DFT results

NaMn3O6 (C2/m), (010) surface, 12.6 Å film | HISS (remark: doubtful: it includes the strain energy of another functional's geometry) | surface energy per unit area: 0.7 J/m^2
BaPt4Al4 (I4/m), (001) surface, 9.2 Å film | BEEF-vdW (remark: doubtful: it includes the strain energy of another functional's geometry) | surface energy per unit area: 1.1 J/m^2
HfZrCN (P3m1, no. 156), (11-20) face, film 8.0 angstroms in thickness | DFT-HSE06 (remark: doubtful: it includes the strain energy of another functional's geometry) | surface energy per unit area: 3.0 J/m^2
MnFeGe (Pmmn), (010) surface, 7.5 Å film | SevenNet-l3i5 (machine-learned potential) | surface energy per unit area: 1.4 J/m^2
Cs2SnCl2I2 (I4/mmm, no. 139), (100) face, film 13.8 angstroms in thickness | DFT-r2SCAN | surface energy per unit area: 0.2 J/m^2
KBiSTe (R3m, no. 160), (11-20) face, film 4.3 angstroms in thickness | DFT-r2SCAN | surface energy per unit area: 0.2 J/m^2
Mg2LaY2 (Cmcm, no. 63), (001) face, film 11.0 angstroms in thickness | PET-OMat-S (machine-learned potential) | surface energy per unit area: 0.8 J/m^2
Ag3Zn3In (P6_3/m, no. 176), (0001) face, film 7.0 angstroms in thickness | DFT-HSE06 (remark: doubtful: it includes the strain energy of another functional's geometry) | surface energy per unit area: 0.7 J/m^2